DFT results

1. Te solute at the Σ9(221)[1-10] STGB in fcc Cu, Cu-site substitution, d = 0.5 Å from the GB plane, GB area per solute 0.77 nm²: r²SCAN (remark: this method missed its lab check) energy change on moving the solute from a substitutional site in bulk Cu to the segregation site -0.57 eV